Computed values

Crystal  Theory  Hirshfeld charge on the Re in the first product [e]  H-F distance (new bond in the second product) [Å]  H-F Mayer bond order (new bond in the second product)
abstraction reaction ReF₆ + H → ReF₅ + HF in the gas phase  ωB97X-D3(BJ)  0.89  0.93  0.97